* HfPtCu2 [P4/mmm]: GGA-PBEsol formation energy from the elements -0.32 eV atom⁻¹
* stannite Cu2HgGeS4 [I-42m]: r²SCAN lowest zone-centre optic mode frequency (negative when imaginary) 44.50 1/cm